Computed values

a-InGaO (In:Ga = 2:1), O atom (neighbours In at 2.06 Å (which has 6 O), In at 2.09 Å (5 O), In at 2.12 Å (6 O), In at 2.36 Å (6 O)), defect-free, quenched sample 4 by r2SCAN ΔSCF (remark: not checked against measurements; a learned potential made the glass) => core-level O 1s binding-energy shift (relative to its element's mean in the defect-free film) -0.09 eV
initially bare TiN(100), with N replaced by 3 Cl at 1.4 per nm², recoil ejection of TiCl from the surface, kick along the outward normal to the group TiCl as a whole with ligands that it shared with its neighbours, which has 4 Ti-N and 3 Cl-Ti bonds to the surface and whose Ti lies 2.53 Å below the highest atom, 0.71 nm² cell at 0 K by r2SCAN molecular dynamics (remark: not checked against measurements) => outward kinetic energy left to the TiCl3 once it has escaped (estimated after a recoil of 9.946 eV) 0.27 eV, outward kinetic energy left to the TiCl3 once it has escaped (estimated after a recoil of 12.61 eV) 1.21 eV, outward kinetic energy left to the TiCl3 once it has escaped (estimated after a recoil of 13.33 eV) 1.36 eV
SiH2CH3 adsorbed on Si-terminated PtSi(011) (axes b < a < c) precovered with 7.6 F per nm², 1.58 nm² cell by optB88-vdW//rev-vdW-DF2 (remark: the same calculation in rev-vdW-DF2 missed its lab check on clean surfaces; the surface itself rearranges; the layer rearranges into a lower form than its reference; may include a further rebuilding of the surface) => formation energy (against CH4(g), SiH4(g) and H2(g)) -0.34 eV, change in adsorption energy from the clean surface (positive if weaker) 0.47 eV
single C atom adsorbed on Nb(110) by r2SCAN+rVV10 (remark: not checked against measurements; one such structure, met by chance) => adsorption energy from the free atom, once it has entered or rearranged the surface -8.587 eV
the gas-phase dissociative ionization e⁻ + Zr(vinyl)(NMe2)3 → Zr(NMe2)3⁺ + C2H3 + 2 e⁻ by r2SCAN-D4//ωB97X-D3(BJ) (remark: not checked against measurements) => thermochemical threshold energy at 0 K 8.45 eV
the gas-phase dissociative ionization e⁻ + ScCl2(NEt2) → ScCl2⁺ + NEt2 + 2 e⁻ by ωB97M-V//ωB97X-D3(BJ) (remark: not checked against measurements) => thermochemical threshold energy at 0 K 10.98 eV
bare MgO(100), surface O atom (bonded to 3 Mg, and to Al of the adsorbate; 0.3 Å above the adsorbate-free surface's top heavy atom) beside the adsorbed product of the step AlMe3 → AlMe2* + Me*, coverage 0.71 per nm² by r2SCAN+rVV10 (remark: the product may have lower forms) => shortest bond length O-Mg 2.10 Å, longest bond length O-Mg 2.30 Å, bond length O-Al (to the adsorbate) 1.88 Å
an extra O atom in amorphous Ni50Zr50, mean over cells, without zero-point energy by r2SCAN (remark: not checked against measurements; a site's energy may be too low, if the glass itself settled; a most stable site has a host atom moved to another place, and a lower one may have been missed; a learned potential made the glass) => solution energy at the most stable site (per atom, from triplet O2 gas) -5.39 eV
zircon-type hafnium orthosilicate, phosphorus substituting for silicon paired with a hydrogen interstitial defect, charge -1, spin 1/2, about C1 symmetry, nucleus: Si with 4 O at 1.63 to 1.64 Å, 3.32 Å from the atom with the most spin by HSE06 (remark: this charge is never the stable one) => net spin on the atom (in its Voronoi cell) 0.020 electrons, net p spin on the atom (in its PAW sphere) 0.001 electrons, net d spin on the atom (in its PAW sphere) 0.001 electrons
the reaction SiF4* → SiF3* + F* on Si-terminated Mo3Si(110) precovered with 14.8 Si per nm², 1.35 nm² cell by harmonic transition-state theory on r2SCAN+rVV10//rev-vdW-DF2 (remark: the same calculation in rev-vdW-DF2 missed its lab check on clean surfaces' barriers; the layer has a lower arrangement that the search missed) => log10 of the forward rate constant in s⁻¹ (200 °C) -1.7, log10 of the forward rate constant in s⁻¹ (300 °C) 0.6, log10 of the forward rate constant in s⁻¹ (400 °C) 2.3, log10 of the reaction probability per collision from the gas (300 °C) -11.9
transition state of the gas-phase ligand exchange MoO2I2 + Al(N(CH3)2)3 → MoO2(N(CH3)2)I + Al(N(CH3)2)2I, singlet path, step 1 of 2 by ωB97X-D3(BJ) => magnitude of the imaginary frequency 57 cm-1, total Hirshfeld charge on the first reactant's atoms -0.14 e
amorphous mixed oxide of indium, gallium and zinc in the atomic proportions 1:1:4, Zn atom (bonded to 3 O; to 4 O without the defect; 1.80 Å from the defect) at an O vacancy (charge 0; the missing O was bonded to 4 Zn; nearest metals Zn at 1.6 Å, Zn at 1.7 Å, Zn at 1.8 Å, Zn at 1.8 Å and Ga at 3.5 Å) by LAK on r2SCAN geometries (remark: such values missed their lab check; a learned potential made the glass) => quadrupole coupling C_Q of ⁶⁷Zn 9.0 MHz
ceria (CeO2) in Fm-3m, vacancy of O, charge +2 by r2SCAN => Bader charge of O (mean over 6 atoms 2.5 Å from the defect's centre) -1.22 e, Bader charge of Ce (mean over 4 atoms 2.5 Å from the defect's centre) 2.37 e, Bader charge of O (mean over 6 atoms 3.9 Å from the defect's centre) -1.19 e, Bader charge of Ce (mean over 8 atoms 4.5 Å from the defect's centre) 2.40 e
the reaction HCHO* → CH2* + O* on Ru(0001) precovered with 0.6 cymene per nm², 1.59 nm² cell, cymene: p-cymene by rev-vdW-DF2 (remark: this method missed its lab check on clean surfaces' barriers; the clean surface's cell may differ in width) => energy of the transition state less that on the clean surface, both relative to the gas 0.04 eV
platinum diffusion along the CSL heterointerface of Rh(111) and Al-terminated α-phase Al2O3(0001), matched at 3:1 surface cells, rotated by 30°, Al2O3 strained by -2.2% and -2.2% by PBEsol (remark: the same calculation in r2SCAN missed its lab check; an idealized interface; the cell's two interfaces act on each other across the thin layer) => activation energy including any defect formation (along [-101]) 2.75 eV, activation energy including any defect formation (along [1-21]) 2.75 eV, activation energy in the easiest direction minus the bulk's -1.23 eV, activation energy in the easiest direction minus the bulk's, plus the segregation energy -1.21 eV
hydroxylated monoclinic HfO2(-111), with 2.3 terminal OH and 2.3 bridging OH per nm², surface O atom (bonded to Hf, and to Hf of the adsorbate; level with the adsorbate-free surface's top heavy atom) beside the adsorbed product of the step O-H* + O-Hf(OtBu)3* → (O)2Hf(OtBu)2* + tBuOH (earlier: Hf(OtBu)4 binds at O-H and loses OtBu as tBuOH), coverage 0.76 per nm² by r2SCAN+rVV10 (remark: the product may have lower forms) => bond length O-Hf 2.00 Å, bond length O-Hf (to the adsorbate) 1.92 Å
Si3H8* → SiH3SiH2SiH2* + H* on Cl-precovered, Si-terminated TaSi2(10-12) (9.2 Cl/nm²), 1.53 nm² cell by optB88-vdW//rev-vdW-DF2 (remark: the same calculation in rev-vdW-DF2 missed its lab check on clean surfaces' barriers; the layer has a lower arrangement that the search missed; the surface itself rearranges; the layer rearranges into a higher form than its reference, and a lower one may exist; may include a further rebuilding of the surface; the layer is metastable; getting through the layer probably has a higher barrier) => energy of the transition state relative to the gas-phase reactant 0.58 eV
TaN in P-6m2, Ge migration by the vacancy mechanism, on N's site, paired with a vacancy of N by r2SCAN (remark: not checked against measurements; may not be converged with the cell's size) => solute-vacancy binding energy (positive if they attract) 0.60 eV
zinc-blende SiGe in F-43m, P on Ge's site next to interstitial F, an ordered alloy, charge 0, C3v symmetry, atom: the defect's F, with 1 Si as neighbours by r2SCAN => on-site force constant (stiffest axis, with all other atoms held) 11.9 eV/Å², on-site force constant (middle axis, with all other atoms held) 4.53 eV/Å², on-site force constant (softest axis, with all other atoms held) 4.52 eV/Å²
solid Cr(C11H12O)(CO)3 (C11H12O has SMILES C=C(C)C1Cc2ccccc2O1), molecular crystal, space group P43212, 8 formula units per primitive cell by rev-vdW-DF2 => mean Cr-C bond length 2.097 Å, shortest intermolecular O-H contact 2.25 Å, shortest intermolecular C-H contact 2.74 Å, shortest intermolecular C-C contact 3.37 Å, shortest intermolecular Cr-C contact 4.24 Å
(111) surface of iridium with 25% of its fcc hollows occupied by oxygen in a 2×2 superstructure, Br atom (bonded to Ir of the surface) of adsorbed atomic Br, coverage 0.98 per nm² by PBEsol ΔSCF on r2SCAN+rVV10 geometries => core-level Br 3d5/2 binding energy (from the Fermi level, calibrated to one measured line) 67.51 eV
elemental silver (Ag) in #225, carbon diffusing interstitially, under 1 bar each of CH4 and H2, as if the solution stayed dilute and no compound formed by PBEsol + harmonic transition-state theory on rescaled r2SCAN geometries and vibrations (remark: the same calculation in r2SCAN missed its lab check on diffusivities) => log10 of the permeability in atoms/(m s) (100 °C) -46.5, log10 of the permeability in atoms/(m s) (400 °C) -12.8, log10 of the permeability in atoms/(m s) (800 °C) 3.0
alpha-aluminium oxide in #167, carbon substituting for oxygen paired with nitrogen substituting for oxygen, charge +2, C1 symmetry, local vibrational mode: the 2nd highest of 2 by r2SCAN (remark: its lab check passed, but had no case like this; may lie within the host's longitudinal optical band) => harmonic wavenumber 899 cm-1, harmonic wavenumber (¹⁵N in place of ¹⁴N at the defect's N) 886 cm-1, harmonic wavenumber (¹³C in place of ¹²C at the defect's C) 893 cm-1, harmonic wavenumber (¹⁸O in place of ¹⁶O at an O 1.53 Å from the defect's C) 895 cm-1
reaction Cu(dmap)2* → Cu(CH3N(CH2)CH2CH(CH3)O)(dmap)* + H* on Al/Cu-terminated θ-CuAl2(101), dmap: 1-dimethylamino-2-propoxide by RPBE//rev-vdW-DF2 (remark: this method puts whole depositions too far uphill; a bond is so stretched that an adsorbate may be little more than its pieces; the surface itself rearranges) => reaction energy (each species adsorbed separately) 0.64 eV
GaSb (F-43m) at 6.25% Zn occupancy of the Ga site (1.1×10²¹ Zn atoms per cm³), periodic array of neutral dopants, at the undoped r2SCAN+rVV10 lattice, no spin-orbit coupling by TASK on r2SCAN geometries (remark: the same calculation in HSE06 missed its lab check) => calculated change in the band gap on doping (between the host-like band edges) 0.016 eV
α-cristobalite SiO2(101) surface with 4.9 single silanol groups per nm², band of the skeletal bend at CH bonded to two C and Hf (mixed with the skeletal bend at Hf bonded to 11 C and O; the highest in wavenumber of 3 such; 2 modes per cell) at the reacting site after the step O-H* + Hf(MeCp)2Me(OMe) → O-Hf(MeCp)2Me* + MeOH, 1.6 nm² cell by PBEsol (remark: not checked against measurements; the product may have lower forms; rough, from few k-points) => infrared intensity (per cell, summed over both in-plane directions) 7.2 km/mol
gallium(III) nitride (GaN), sulfur substituting for nitrogen paired with a hydrogen interstitial defect, net spin 1 μB at charge +1 and 0 μB at charge 0, in a metastable form at charge +1 by HISS (remark: one charge is never the lowest (negative U); the pair isn't bound at some charges; this method missed its lab check) => transition level above valence band (+1/0) 1.61 eV, transition level below conduction band (+1/0) 2.45 eV
interstitial C near the SiO2/4H-SiC interfaces on both polar faces (model 3), 0.9 Å into the amorphous SiO2 from interface 1, the Si face, (0001), of 4H-SiC against SiO2, bonded to 1 C + 1 H at charge +2, bonded to 1 C + 1 H + 1 Si at charge -2 by HSE06 (remark: one site in one model; one charge is only metastable; the defect moves or rebonds away from this site; this method missed its lab check) => vertical level above valence band of 4H-SiC (charge -2 to -1) 3.38 eV, relaxation energy after the vertical transition (charge -2 to -1) 0.44 eV, mass-weighted displacement ΔQ between the charge states (-1/-2) 1.4 amu^½ Å
polar orthorhombic (Pca21) Hf0.5Zr0.5O2 with Sr on 6.25% of the cation sites and compensating vacancies on 3.12% of the O sites, clamped to the polar phase's (111) plane at 0% biaxial strain, in its own lowest orientation, one quasi-random Hf15Zr15Sr2O62 cell by r2SCAN+rVV10 (remark: not checked against measurements) => shortest edge of the pseudocubic cell 5.047 Å, middle edge of the pseudocubic cell 5.114 Å, longest edge of the pseudocubic cell 5.272 Å
ScSi(010) slab with one S atom substituted at the Si site 2.1 Å below its Sc-terminated surface, axes c < a < b by r2SCAN+rVV10 on rescaled rev-vdW-DF2 geometries (remark: the same calculation in rev-vdW-DF2 missed its lab check on pure metals; run without spin, though it may be magnetic) => substitution energy (S taken from gaseous H2S minus H2, Si returned to solid Si) -0.90 eV
CH3CHCHC(ads) → CH2CHCHC(ads) + H(ads) on NiSi(010) (Ni/Si termination, b < a < c) by harmonic transition-state theory on optB88-vdW//rev-vdW-DF2 (remark: the same calculation in rev-vdW-DF2 missed its lab check on barriers) => log10 of the forward rate constant in s⁻¹ (200 °C) 2.9, log10 of the forward rate constant in s⁻¹ (300 °C) 4.7, log10 of the forward rate constant in s⁻¹ (400 °C) 5.9, log10 of the backward rate constant in s⁻¹ (300 °C, per site at unit coverages) 4.2
thermal ALD, film: CoSi2, starting surface: CoSi2(111), Si-terminated, pulse sequence: Co(CO)3(NO), SiH3N(CH3)2, doses: 10 Pa for 2 s then 100 Pa for 10 s, with 5 s purges by a mean-field microkinetic model on r2SCAN+rVV10//rev-vdW-DF2 (worse than guessing on published processes) (remark: this model missed its lab check; the model has no sink for the precursor's carbon, so any that stays limits growth; saturation is unsure, as dense layers rebuild the surface; no growth of CoSi2, with solid Si3N4 favoured; that may be false, as this functional puts deposition too far uphill; not yet steady) => net Si growth per cycle (200 °C) 0.0066 atoms/nm²